First-principles data

According to r2SCAN meta-GGA, iridium-193 Mössbauer spectra of PtIrRhNi (#99) has an iridium isomer shift referenced to metallic iridium of 0.60 mm/s.
According to r2SCAN meta-GGA, iridium-193 Mössbauer spectra of IrLaSr₂O₆ (#12) has an iridium isomer shift referenced to metallic iridium of -0.02 mm/s.
According to r2SCAN meta-GGA, iridium-193 Mössbauer spectra of TlIrMgH₆ (#149) has an iridium isomer shift referenced to metallic iridium of 0.40 mm/s.
According to r2SCAN meta-GGA, iridium-193 Mössbauer spectra of IrWB₄ (#187) has an iridium isomer shift referenced to metallic iridium of -0.60 mm/s.
According to r2SCAN meta-GGA, iridium-193 Mössbauer spectra of Ir₂Mg₉Sr (#141) has an iridium isomer shift referenced to metallic iridium of 0.69 mm/s.
According to r2SCAN meta-GGA, iridium-193 Mössbauer spectra of IrNiBaAs₂ (#119) has an iridium isomer shift referenced to metallic iridium of -0.35 mm/s.
According to r2SCAN meta-GGA, the 193Ir Mössbauer spectrum of MgIr2Ge (Cmcm) has an iridium isomer shift referenced to metallic iridium of -0.75 mm/s.
At the r2SCAN meta-GGA level, iridium-193 Mössbauer spectra of Al₃GaIrSr (#51) shows an iridium isomer shift referenced to metallic iridium of 0.77 mm/s.
At the r2SCAN meta-GGA level, the 193Ir Mössbauer spectrum of ZrNiIrIn (F-43m) shows an iridium isomer shift referenced to metallic iridium of 0.69 mm/s.
According to r2SCAN meta-GGA, iridium-193 Mössbauer spectra of AlIr₂Mg₂ (#71) has an iridium isomer shift referenced to metallic iridium of 1.06 mm/s.
According to r2SCAN meta-GGA, iridium-193 Mössbauer spectra of Ir₂NiCa₂ (#71) has an iridium isomer shift referenced to metallic iridium of 2.34 mm/s.
At the r2SCAN meta-GGA level, iridium-193 Mössbauer spectra of Al₃IrSc₃Ge₂ (#189) shows an iridium isomer shift referenced to metallic iridium of 1.01 mm/s.
At the r2SCAN meta-GGA level, iridium-193 Mössbauer spectra of IrFe₃La₄Si₄ (#115) shows an iridium isomer shift referenced to metallic iridium of 0.69 mm/s.
According to r2SCAN meta-GGA, iridium-193 Mössbauer spectra of CuIrMg₄ (#97) has an iridium isomer shift referenced to metallic iridium of 0.51 mm/s.
According to r2SCAN meta-GGA, the 193Ir Mössbauer spectrum of IrSbSe (Pca21) has an iridium isomer shift referenced to metallic iridium of -0.70 mm/s.
According to r2SCAN meta-GGA, iridium-193 Mössbauer spectra of IrRuLa₄ (#15) has an iridium isomer shift referenced to metallic iridium of 3.42 mm/s.
According to r2SCAN meta-GGA, iridium-193 Mössbauer spectra of IrZr₂Si₂ (#71) has an iridium isomer shift referenced to metallic iridium of 0.39 mm/s.
According to r2SCAN meta-GGA, iridium-193 Mössbauer spectra of IrYbGe₃ (#107) has an iridium isomer shift referenced to metallic iridium of 0.27 mm/s.
According to r2SCAN meta-GGA, the 193Ir Mössbauer spectrum of ZnIrTeO6 (P-31c) has an iridium isomer shift referenced to metallic iridium of -0.89 mm/s.
According to r2SCAN meta-GGA, the 193Ir Mössbauer spectrum of Y5Ir2In (I4/mcm) has an iridium isomer shift referenced to metallic iridium of 2.45 mm/s.
At the r2SCAN meta-GGA level, iridium-193 Mössbauer spectra of half-Heusler IrHfAs shows an iridium isomer shift referenced to metallic iridium of 0.40 mm/s and a ΔEQ(Ir) of 0.00 mm/s.
At the r2SCAN+rVV10 level, iridium-193 Mössbauer spectra of IrCuTe₄ (#12) shows an iridium isomer shift referenced to metallic iridium of -0.66 mm/s.
At the r2SCAN meta-GGA level, the 193Ir Mössbauer spectrum of Hf3Ir2In3 (P-62m) shows an iridium isomer shift referenced to metallic iridium of 1.54 mm/s.
At the r2SCAN meta-GGA level, iridium-193 Mössbauer spectra of IrSrO₄ (#36) shows an iridium isomer shift referenced to metallic iridium of 0.59 mm/s.
According to r2SCAN meta-GGA, the 193Ir Mössbauer spectrum of NiIrZnSn (F-43m) has an iridium isomer shift referenced to metallic iridium of -0.45 mm/s and a ΔEQ(Ir) of 0.00 mm/s.
According to r2SCAN meta-GGA, the 193Ir Mössbauer spectrum of Y2IrSi (P21/m) has an iridium isomer shift referenced to metallic iridium of 1.66 mm/s.
According to r2SCAN meta-GGA, the 193Ir Mössbauer spectrum of Fe6CoIr (Cmmm) has an iridium isomer shift referenced to metallic iridium of 1.01 mm/s.
At the r2SCAN+rVV10 level, iridium-193 Mössbauer spectra of IrSr₂Ba (#8) shows an iridium isomer shift referenced to metallic iridium of 3.01 mm/s.
At the r2SCAN+rVV10 level, the 193Ir Mössbauer spectrum of PdIrTe6 (R-3) shows an iridium isomer shift referenced to metallic iridium of -0.60 mm/s.
According to r2SCAN meta-GGA, iridium-193 Mössbauer spectra of AuIrSc₂C (#123) has an iridium isomer shift referenced to metallic iridium of 1.17 mm/s.
According to r2SCAN meta-GGA, iridium-193 Mössbauer spectra of IrAsS (#29) has an iridium isomer shift referenced to metallic iridium of -0.42 mm/s.
At the r2SCAN meta-GGA level, iridium-193 Mössbauer spectra of In₂IrHf₆ (#189) shows an iridium isomer shift referenced to metallic iridium of 2.53 mm/s.